We ran rev-vdW-DF2 on r2SCAN+rVV10 geometries on one H2O molecule in amorphous phase of As2Se3 (at the bottleneck of one simulation cell, centered 2.43 Å from the nearest atom of the unperturbed glass, shortest guest–host contact H···Se 2.66 Å) (remark: not checked against measurements; a learned potential made the glass; a lower path may be missing) and found that its permeation barrier (highest point on the lowest-barrier path through the glass, relative to the free gas) is 0.03 eV and its energy barrier for diffusion along the easiest path through the glass (highest point minus lowest-energy site) is 0.63 eV. When one Ar atom in amorphous InGaZnO4 (at one cell's bottleneck, in a ring of 3 Ga, 2 In and 5 O atoms, centred 1.79 Å from the nearest atom of the undisturbed glass, closest contact Ar to O 2.47 Å) is calculated with r2SCAN on r2SCAN+rVV10 geometries (remark: not checked against measurements; a learned potential made the glass; bonds of the glass change; a lower path may be missing), the permeation barrier (highest point on the lowest-barrier path through the glass, relative to the free gas) is 5.00 eV and the energy barrier for diffusion along the easiest path through the glass (highest point minus lowest-energy site) is 4.17 eV. We ran rev-vdW-DF2 on r2SCAN+rVV10 geometries on one NH3 molecule in amorphous phase of GeSe2 (at the bottleneck of one simulation cell, centered 2.26 Å from the nearest atom of the unperturbed glass, shortest guest–host contact H···Se 2.66 Å) (remark: not checked against measurements; a learned potential made the glass; one of the path's saddles is unconfirmed, so the barrier may be too low; a lower path may be missing) and found that its permeation barrier (highest point on the lowest-barrier path through the glass, relative to the free gas) is 0.31 eV and its energy barrier for diffusion along the easiest path through the glass (highest point minus lowest-energy site) is 1.11 eV. We ran rev-vdW-DF2 on r2SCAN+rVV10 geometries on one CO molecule in amorphous phase of TiSi2O6 (at one cell's bottleneck, in a ring of 3 Ti, 3 Si and 6 O atoms, centred 2.06 Å from the nearest atom of the undisturbed glass, closest contact C to O 2.52 Å) (remark: not checked against measurements; a learned potential made the glass) and found that its permeation barrier (highest point on the lowest-barrier path through the glass, relative to the free gas) is 1.16 eV and its energy barrier for diffusion along the easiest path through the glass (highest point minus lowest-energy site) is 1.43 eV. We ran r2SCAN on r2SCAN+rVV10 geometries on one triplet O2 molecule in amorphous phase of GeO2 (at one cell's bottleneck, in a ring of 8 Ge and 8 O atoms, centred 2.1 Å from the nearest atom of the undisturbed glass, closest contact O to O 2.54 Å) (remark: not checked against measurements; a learned potential made the glass; the search can miss sites where the gas takes an electron or reacts) and found that its permeation barrier (highest point on the lowest-barrier path through the glass, relative to the free gas) is 0.65 eV and its energy barrier for diffusion along the easiest path through the glass (highest point minus lowest-energy site) is 0.75 eV.